Calculated properties

We ran PBE-D3(BJ) on the SiO2 molecular sieve with the ATO structure at 4 bar and 293 K and found that its energy relative to quartz is 8.5 kJ/mol per T.